Simulation summary

Within PBE+D3(BJ), HfTi2ZrS8 (space group P2/m, #10) is found to have a Hf3ZrS8–Ti3ZrS8 mixing energy (P2/m endmembers as reference) of 8.648 meV/atom.